Calculated properties

| Formula | Symmetry | Method | m_e* [m₀] |
|---|---|---|---|
| monoclinic Ca3Ga2N4 (calcium gallium nitride) | C2/c, monoclinic | r²SCAN | 0.29 |